First-principles data

Q: What does r²SCAN with HSE06 band edges give for a vanadium dopant on a titanium site in rutile (TiO2) (remark: this method missed its lab check)?
A: The most positive stable charge state is 1 e and the lowest charge state that is stable is -2 e.